Simulation summary

[GGA-PBEsol] Nb2Cu(1 0 1) slab (I4/mcm, no. 140), d_slab = 7.6 Å: work function = 4.25 eV